Calculated properties

With rev-vdW-DF2, we obtain for the P(CH3)2* fragmentation step giving PCH3* + CH3* on a θ-CuAl2(001) slab terminated by Al (remark: this method missed its lab check) an activation barrier from the adsorbed reactant of 1.39 eV.
Calculations on AlH3Br(a) → AlH2Br(a) + H(a) on the Mo(110) facet with rev-vdW-DF2 (remark: this method missed its lab check; a bond is so stretched that an adsorbate may be little more than its pieces) yield an activation barrier from the adsorbed reactant of 0.06 eV.
With RPBE//rev-vdW-DF2, we obtain for the reaction CH2CHCH2O* → CH2CHCH2* + O* on Rh(111) an activation barrier from the adsorbed reactant of 0.69 eV.
With optB88-vdW//rev-vdW-DF2, we obtain for the reaction acac* → CH3C(CH)O* + CH3CO* on Al-terminated RuAl(100) (acac: acetylacetonate) (remark: the same calculation in rev-vdW-DF2 missed its lab check) an activation barrier from the adsorbed reactant of 0.41 eV.
With RPBE//rev-vdW-DF2, we obtain for the reaction Mo(PF3)6* → Mo(PF3)5* + PF3* on Si-terminated tetragonal MoSi2(112) precovered with 15.7 Si per nm² (1.65 nm² cell) (remark: the surface itself rearranges; the layer rearranges into a lower form than its reference; the search may have missed a lower arrangement of the layer; the layer is metastable) an activation barrier from the adsorbed reactant of 1.48 eV, a reverse activation barrier from the separately adsorbed products of 1.14 eV and an energy of the transition state relative to the gas-phase reactant of 1.24 eV.
Calculations on CH3OH(a) → CH3O(a) + H(a) on the Ru(10-11) facet with rev-vdW-DF2 (remark: this method missed its lab check) yield an activation barrier from the adsorbed reactant of 0.48 eV and an energy of the transition state relative to the gas-phase reactant of -0.34 eV.
With optB88-vdW//rev-vdW-DF2, we obtain for the acetylacetonate detachment step Al(C5H7O2)Cl* → AlCl* + C5H7O2* on NiAl(110) (Al/Ni-terminated) (acac: acetylacetonate) (remark: the same calculation in rev-vdW-DF2 missed its lab check) an activation barrier from the adsorbed reactant of 1.64 eV.
Calculations on *CH3I → *CH3 + *I on Al3Ta(110) (Al-terminated) with r²SCAN+rVV10//rev-vdW-DF2 (remark: the same calculation in rev-vdW-DF2 missed its lab check) yield an activation barrier from the adsorbed reactant of 0.65 eV and an energy of the transition state relative to the gas-phase reactant of 0.16 eV.
Calculations on the reaction Al(C2H5)Cl* → AlCl* + C2H5* on Al/Rh-terminated RhAl(110) with RPBE//rev-vdW-DF2 yield an activation barrier from the adsorbed reactant of 0.70 eV.
With rev-vdW-DF2, we obtain for the reaction Ir(EtCp)* → Ir* + (EtCp)* on Ir(211) (remark: this method missed its lab check; the saddle has no imaginary mode on a rigid slab; the barrier may be too low, as DFT didn't follow the whole path; a much lower path may exist) an activation barrier from the adsorbed reactant of 1.46 eV.
Calculations on the reaction cyclo[C(CH2CH3)(SiI)CHCHCHCH]* → (EtCp)* + SiI* on Si-terminated CoSi2(111) with r²SCAN+rVV10//rev-vdW-DF2 (remark: the same calculation in rev-vdW-DF2 missed its lab check) yield an activation barrier from the adsorbed reactant of 1.02 eV.
Calculations on the reaction HBr* → Br* + H* on Si/Ti-terminated C54-TiSi2(131) (axes a < b < c) with RPBE//rev-vdW-DF2 (remark: the saddle is mainly another motion than the bond's breaking; the reactant is unbound in this method, so this means little) yield an activation barrier from the adsorbed reactant of 0.01 eV.
Calculations on dissociation of adsorbed CH3CH into adsorbed CH2CH and an adsorbed H atom on Ni-terminated δ-Ni2Si(100) (axes b < a < c) with r²SCAN+rVV10//rev-vdW-DF2 (remark: the same calculation in rev-vdW-DF2 missed its lab check) yield an activation barrier from the adsorbed reactant of 0.21 eV.
Calculations on the SiCl3F* → SiCl2F* + Cl* step on ruthenium/silicon-terminated CsCl-type RuSi(110) with RPBE//rev-vdW-DF2 (remark: DFT didn't follow the whole path; the reactant is unbound in this method, so this means little) yield an activation barrier from the adsorbed reactant of 1.07 eV.
With r²SCAN+rVV10//rev-vdW-DF2, we obtain for the reaction Ir(acac)2* → Ir(acac)* + acac* on Si-terminated IrSi(011) (axes b < a < c) (acac: acetylacetonate) (remark: the same calculation in rev-vdW-DF2 missed its lab check) an activation barrier from the adsorbed reactant of 0.65 eV.
With RPBE//rev-vdW-DF2, we obtain for the reaction SiClCH3* → SiCH3* + Cl* on Si-terminated ZrSi2(021) (axes c < a < b) an activation barrier from the adsorbed reactant of 0.49 eV.
Calculations on cyclo[C(CHCH3)CHCHCHCH]* → cyclo[C(CHCH2)CHCHCHCH]* + H* on Al/Co-terminated CoAl(110) with optB88-vdW//rev-vdW-DF2 (remark: the same calculation in rev-vdW-DF2 missed its lab check) yield an activation barrier from the adsorbed reactant of 0.41 eV and an energy of the transition state relative to the gas-phase reactant of -1.82 eV.
Calculations on the reaction CH3CHCH2* → CH3CHCH* + H* on Si-terminated TaSi2(10-12) with r²SCAN+rVV10//rev-vdW-DF2 (remark: the same calculation in rev-vdW-DF2 missed its lab check) yield an activation barrier from the adsorbed reactant of 0.82 eV and an energy of the transition state relative to the gas-phase reactant of -0.41 eV.
Calculations on NH2NH* dissociation to NH2N* + H* over ε-TaN(10-11) with N termination with RPBE//rev-vdW-DF2 yield an activation barrier from the adsorbed reactant of 0.81 eV.
Calculations on the reaction cyclo[CH(SiI3)CHCHCHCH]* → cyclo[CH(SiI2)CHCHCHCH]* + I* on Si-terminated TiSi(210) (axes b < c < a) with r²SCAN+rVV10//rev-vdW-DF2 (remark: the same calculation in rev-vdW-DF2 missed its lab check; the saddle is mainly another motion than the bond's breaking) yield an activation barrier from the adsorbed reactant of 0.04 eV and an energy of the transition state relative to the gas-phase reactant of -2.02 eV.
With r²SCAN+rVV10//rev-vdW-DF2, we obtain for loss of one H atom from adsorbed SiH3CH3 to the surface, forming SiH2CH3* and H*, on Si-terminated WSi2(112) in the tetragonal phase (remark: the same calculation in rev-vdW-DF2 missed its lab check) an activation barrier from the adsorbed reactant of 0.34 eV and an energy of the transition state relative to the gas-phase reactant of 0.02 eV.
Calculations on decomposition of surface-bound Cu(CH3CH(CH3)NC(CH3)NC(CH3)CH3) to adsorbed Cu and adsorbed CH3CH(CH3)NC(CH3)NC(CH3)CH3 on copper (111) with optB88-vdW//rev-vdW-DF2 (remark: the same calculation in rev-vdW-DF2 missed its lab check) yield an activation barrier from the adsorbed reactant of 1.19 eV.
Calculations on the reaction AlH(acac)* → AlH* + acac* on Ni(111) (acac: acetylacetonate) with optB88-vdW//rev-vdW-DF2 (remark: the same calculation in rev-vdW-DF2 missed its lab check; only an estimate, as no saddle converged; further bonds break past the saddle) yield an activation barrier from the adsorbed reactant of 2.29 eV.
With optB88-vdW//rev-vdW-DF2, we obtain for AlH3(N(CH3)3)(ads) → AlH3(ads) + N(CH3)3(ads) on IrAl(110) (Al/Ir-terminated) (remark: the same calculation in rev-vdW-DF2 missed its lab check; it probably has a faster way to split) an activation barrier from the adsorbed reactant of 0.88 eV and an energy of the transition state relative to the gas-phase reactant of -2.61 eV.